Within BEEF-vdW, a neutral vacancy on the Sn sublattice (next to 4 S and 2 Se) in HfSn3S7Se (Cm, no. 8) (24-atom cell, from the pure elements) (remark: doubtful: it includes the strain energy of another functional's geometry) is found to have a defect formation enthalpy ΔHf of 2.84 eV.